Computed values

Li$_2$Mg$_2$Te$_3$ in No. 71 / PBE / formation enthalpy: -0.84 eV atom⁻¹
SbI$_3$ (antimony(III) iodide) in No. 62 / r2SCAN+rVV10 / formation enthalpy: -0.32 eV atom⁻¹; vs experimental value: SbI3 (hexagonal, R-3): formation enthalpy -100.4 kJ/mol (298 K)
Li$_{13}$Ni$_2$N$_5$ in No. 191 / r²SCAN / formation enthalpy: -0.42 eV atom⁻¹
KPdCl$_3$ in No. 63 / r²SCAN / formation enthalpy: -1.28 eV atom⁻¹
CsBi$_2$CdO$_6$ in No. 3, no spin / r2SCAN+rVV10 / formation enthalpy: -1.20 eV atom⁻¹
LaCo$_4$Ni$_5$Zn$_4$ in No. 140 / r²SCAN / formation enthalpy: -0.15 eV atom⁻¹
ordered Hf$_{0.5}$Zr$_{0.5}$N in No. 166 / r²SCAN / formation enthalpy: -1.94 eV atom⁻¹
SrAl2Se4 in I-4 / r2SCAN+rVV10 / formation enthalpy: -1.41 eV atom⁻¹
Zn$_3$Al$_2$Te$_6$ in No. 1 / HSEsol / formation enthalpy: -0.56 eV atom⁻¹
Cs$_2$K$_3$AgAs$_2$ in No. 194 / r2SCAN+rVV10 / formation enthalpy: -0.47 eV atom⁻¹
Ti$_3$Cr$_3$SiP$_2$ in No. 189 / r²SCAN / formation enthalpy: -0.81 eV atom⁻¹
Cr$_3$S$_8$ in No. 148 / r²SCAN / formation enthalpy: -0.65 eV atom⁻¹